DFT results

rev-vdW-DF2 predicts that MnSe4W (C2/m) has an enthalpy of formation of -0.33 eV per atom.

LAK gives Fe6PdPt (P-6m2) (remark: doubtful: it includes the strain energy of another functional's geometry) an enthalpy of formation of -0.04 eV per atom.